Computed values

* K3Mg2Cl7 [I4/mmm]: diffusion Monte Carlo on cohesion (with LDA's fixed nodes) DMC atomization energy per atom 3.54 eV/atom
* Co2 Nd5 O12 [C2/m], (310) face: r2SCAN (remark: may be polar) surface energy 0.94 J/m^2
* Mn1 O4 Sc2 [Fd-3m]: r2SCAN+U shear modulus μ 68 GPa, modulus of elasticity 179 GPa
* As1 Cs2 F6 K1 [Fm-3m]: HSE06 calculated bandgap 6.01 eV
* barium triselenide [P-421m]: r2SCAN+rVV10 calculated density 5.51 g/cm3, ΔE vs. competing phases -43 meV per atom, E_coh per atom 3.85 eV/atom; vs expt.: density = 5.52 g/cm³ (BaS3 type, X-ray powder diffraction)
* C5 Nb1 Ta2 Ti2 [C2/m], (10-3) face: r2SCAN surface energy 1.73 J/m^2
* nickel orthogermanate [Fd-3m], (311) face: r2SCAN surface energy 1.78 J/m^2
* Au1 Pb2 Sr2 [C2/m]: r2SCAN net spin moment 0.00 Bohr magnetons per atom